Simulation summary

| formula | symmetry | system | theory | remark | isotropic ¹⁷⁷Hf hyperfine coupling a [MHz] | axial ¹⁷⁷Hf hyperfine coupling b (A∥ = a + 2b) [MHz] |
|---|---|---|---|---|---|---|
| polar orthorhombic hafnia | Pca2_1, No. 29 | defect pair of the O self-interstitial and H in an interstitial position, charge 0, spin 1/2, about C1 symmetry, nucleus: Hf with 7 O at 2.09 to 2.21 Å, 3.6 Å from the atom with the most spin | r2SCAN on HSE06 geometries | this charge is never the stable one; the electron may be partly the host's own; the isotropic part lacks core polarization | -12.7 | 0.72 |
| HZO | Pc, No. 7 | defect pair of H in an interstitial position and a missing O atom, polar orthorhombic phase, Hf and Zr in alternate (001) planes, charge -2, spin 1/2, on the O site with 1 Hf and 2 Zr at a mean 2.11 Å, about C1 symmetry, nucleus: Hf with 7 O at 2.02 to 2.28 Å, 3.39 Å from the atom with the most spin | PBEsol on HSE06 geometries | hardly checked against measurements for such a metal; the isotropic part lacks core polarization | -4.34 | -0.41 |